Simulation summary

| crystal | space group | system | experiment | method | remark | result |
|---|---|---|---|---|---|---|
| chalcopyrite GaInP2 | I-42d | - | Ga0.5In0.5P (alloy, F-43m): band gap 1.9 eV (298 K, direct, random alloy (disordered Ga/In)) | PBEsol | - | computed direct gap E_g,dir 1.106 eV |
| CoF4Li(010) surface | P21/c | film 9.6 angstroms in thickness | - | PBE | not the ground state | largest local magnetic moment (spin contribution) 2.928 Bohr magnetons |
| CaHgBi | F-43m | Cd substituting for Hg, 1 in 8 | - | r2SCAN | - | N(E) within ~0.4 eV of E_F 0.511 states/eV per atom |
| Ge2N8Si3Zr | Pm | Va_{N}^0 (site 8 of 8), 42-atom cell, μ_i = μ_i(pure element) | - | LDA | doubtful: it includes the strain energy of another functional's geometry | energy of formation 3.15 eV |
| CdI2-type HfSe2 | - | 2D form, 3-layer slab | - | HSE06@PBE | - | electron affinity 4.72 eV |
| Mg4ZrSnO8 | P2/m | - | - | HSE06 | - | computed width of the largest electronic gap close to E_F 5.277 eV; computed energy separation between the highest filled and lowest empty states 5.277 eV |
| tetragonal GeO2 | - | Va_{Ge}^0, Ge-rich environment, 48 atoms per supercell | - | PET-OMat-S (machine-learned potential) | - | energy of formation 11.23 eV |
| SiTi | Cmmm | - | - | PBE | - | N(E) within ~0.4 eV of E_F 0.622 states/eV per atom |
| Mo2S3Se | P21/m | 2D form, 2-layer slab | - | r2SCAN+rVV10 | - | harmonic average of the effective mass of holes over crystal directions 0.955 mₑ |
| LaMg7 | P4/mmm | (001) biaxial strain, ε_∥ = +2% | - | PBEsol | - | unit cell dimension a 5.069 Å; length of lattice vector c 7.784 Å |
| C2Si11Sn3 | Cm | - | - | MACE-MPA-0 (machine-learned potential) | - | VRH shear modulus G 28.38 GPa; Young's modulus (Voigt–Reuss–Hill average) 74.41 GPa; max. Γ phonon freq. (computed cell) 585.9 cm^-1 |
| IrRu(10-11) surface | P-3m1 | film 9.1 angstroms in thickness | - | r2SCAN | - | vacuum work function 4.96 eV |
| GaSb(110) surface | - | film 8.8 angstroms in thickness | electron affinity 4.06 eV (single crystal, (110) face, photoelectric threshold minus gap) | PBE+D3(BJ) | - | electron affinity 3.99 eV |
| N6Sc5Y(100) surface | C2/m | film 20.6 angstroms in thickness | - | r2SCAN | doubtful: it includes the strain energy of another functional's geometry | γ_surf 1.52 J m⁻² |
| GeO8Sn3 | R-3 | - | - | HSE06@PBE | - | computed width of the largest electronic gap close to E_F 2.543 eV; computed energy separation between the highest filled and lowest empty states 2.543 eV |
| BrClF2Rb4 | P4/m | - | - | HSE06@PBE | - | computed energy band gap 4.77 eV |